Pt₄SSeTe₆ in Pm, no. 6 by WC → mean density of states in a window of roughly ±0.4 eV centred on EF 0.390 states/eV per atom
NbWTi₂O₈ in Pm, no. 6, -1.5% biaxial strain in (001), no Poisson relaxation by RPBE → mean density of states in a window of roughly ±0.4 eV centred on EF 0.404 states/eV per atom
Hf2MoTiO8 in P-4m2 by DFT (PBE) → mean density of states in a window of roughly ±0.4 eV centred on EF 0.179 states/eV per atom, spin polarization near the Fermi level 43.67 %, largest local spin magnetic moment μ_spin 1.584 μ_B
CoAg in P6̄m2, no. 187, antiferromagnetic order between adjacent (0001) planes by DFT (PBEsol) → mean density of states in a window of roughly ±0.4 eV centred on EF 1.194 states/eV per atom, largest local spin magnetic moment μ_spin 1.763 μ_B, ΔE vs. the FM-initialized calculation 18.97 meV per Co atom
RhCo3Ni4Al8 in P4/mmm by DFT (PBE) → mean density of states in a window of roughly ±0.4 eV centred on EF 0.506 states/eV per atom
ZrNbCN in P4mm, no. 99 by DFT (PBE) → mean density of states in a window of roughly ±0.4 eV centred on EF 0.382 states/eV per atom
Ga₅SbP₂As₄ in R3, no. 146 by DFT (PBE) → mean density of states in a window of roughly ±0.4 eV centred on EF 0.181 states/eV per atom
AgS in C2/c, no. 15 by LAK → mean density of states in a window of roughly ±0.4 eV centred on EF 0.375 states/eV per atom
B2 CuPd by PW91 (remark: doubtful) → mean density of states in a window of roughly ±0.4 eV centred on EF 0.653 states/eV per atom
Ti4W3IrSi8 in Pm, at 8 GPa by DFT (PBE) → mean density of states in a window of roughly ±0.4 eV centred on EF 0.599 states/eV per atom
HfW2VO8 in P-4m2 by r2SCAN meta-GGA → mean density of states in a window of roughly ±0.4 eV centred on EF 0.343 states/eV per atom, spin polarization near the Fermi level 9.97 %, largest local spin magnetic moment μ_spin 1.868 μ_B
SnGeGaSb₃Te₈ in Pm, no. 6 by PBE+D3(BJ) → mean density of states in a window of roughly ±0.4 eV centred on EF 0.400 states/eV per atom